Simulation summary

With DFT-r2SCAN, we obtain for SnAgY2 in No. 38 (remark: metallic, and in good metals electrons carry most of the heat) a Wiedemann–Franz electronic thermal conductivity at 300 K of 17 W/(m·K), a B/G of 1.80, a longitudinal speed of sound of 4.34 km s⁻¹, a transverse sound velocity of 2.45 km s⁻¹, a mean sound velocity v_m of 2.73 km s⁻¹, a Debye temperature of 272 K and a minimum lattice thermal conductivity of 0.58 W/(m·K).
Calculations on Gd2TeI2 in No. 166 with r2SCAN+rVV10 yield a magnetization M of 0.00 μ_B/atom.
With DFT-r2SCAN, we obtain for Zn3MnSc2 in No. 194 an electric field gradient V_zz at Sc of 2.46 ×10²¹ V/m², an EFG asymmetry (Sc) of 0.00, an absolute value of the nuclear quadrupole coupling constant of scandium of 13.1 MHz, a highest NQR transition frequency for Sc of 2.80 MHz, an electric field gradient V_zz at Zn of -2.58 ×10²¹ V/m² and an EFG asymmetry (Zn) of 0.55.
Calculations on SmV2O9I in No. 57 with r2SCAN shifted to the HSE06 gap yield a long-wavelength refractive index of 2.10, an electronic part of the relative permittivity (ε_el) of 4.42, a real part of the complex refractive index at 589 nm of 2.17, a birefringence in the long-wavelength limit of 0.080, a refractive-index anisotropy at 589 nm of 0.082 and a constringence of 22.
Calculations on GaInBaF6 in No. 156 with r2SCAN shifted to the HSE06 gap yield an E_onset (direct absorption, α = 1/μm) of 5.13 eV, a calculated onset–gap separation (E_onset − E_gap) of 0.32 eV, an E_onset (direct absorption, α = 10/μm) of 5.16 eV, a direct contribution to the absorption coefficient at 589 nm of 0.00 per μm and an ideal solar conversion efficiency of a 0.5 micron thick PV cell without phonon-assisted absorption of 0.0 %.
Calculations on SnRhY2 in No. 123 with DFT-r2SCAN yield a 5p-projected electron count per Sn site in the occupied bands of 2.9 and a Sn 5p-band center vs. E_F (occupied states) of -2.58 eV.
Calculations on Ag3MnO4 in C2/m with r2SCAN+U yield a DOS(E_F) of 0.27 per eV per atom.
With DFT-HSE06, we obtain for InGa3Te4 in P63mc a calculated E_g of 0.91 eV.
With DFT-r2SCAN, we obtain for Ru4Hf3Mg in No. 123 a bulk modulus of 178 GPa.
With DFT-r2SCAN, we obtain for ordered Hf0.75Ti0.25 in No. 194 a maximum ρλ over the transport axes of 15.2 ×10⁻¹⁶ Ω m².
With r2SCAN+rVV10, we obtain for Na3BiO(OH)4·2H2O in No. 2 a pressure derivative of the band gap of 59.3 meV/GPa, a calculated change in band gap per unit volumetric strain of -1.94 eV, a calculated rate of change of the minimum vertical gap with the natural logarithm of volume of -2.02 eV and a bulk modulus under hydrostatic loading of 32.7 GPa.
Calculations on NiSc2GeO6 in R3 with r2SCAN+U shifted to the HSE06 gap yield a long-wavelength refractive index of 2.00, an electronic part of the relative permittivity (ε_el) of 3.99, a real part of the complex refractive index at 589 nm of 2.03, a birefringence in the long-wavelength limit of 0.041, a refractive-index anisotropy at 589 nm of 0.042 and a constringence of 40.
Calculations on CsLaP4O12 in P21 with DFT-r2SCAN yield a bulk modulus of 46 GPa.
With DFT-r2SCAN, we obtain for AgAu3Zn in P-1 an unscreened Drude plasma energy of 7.40 eV, a minimum unscreened plasma energy over polarizations of 6.87 eV, a LSPR quality factor −ε′/ε″ (λ = 633 nm) of 3.3, a solar absorptivity of the opaque material of 18 %, a visible transmittance T_vis at a film thickness of 10 nm of 47 % and a width of the hyperbolic region of 0.00 eV.
With r2SCAN shifted to the HSE06 gap, we obtain for TiNa2S3 in No. 12 a long-wavelength refractive index of 2.65, an electronic part of the relative permittivity (ε_el) of 7.00, a real part of the complex refractive index at 589 nm of 3.25, a birefringence in the long-wavelength limit of 0.273, a refractive-index anisotropy at 589 nm of 0.662 and an E_onset (direct absorption, α = 1/μm) of 2.31 eV.
Calculations on PtIr2 in No. 139 with DFT-r2SCAN yield a CIELAB lightness L* of 89, an a* of 1, a color parameter b* of 0.00 and a C* value in CIELAB color space of 1.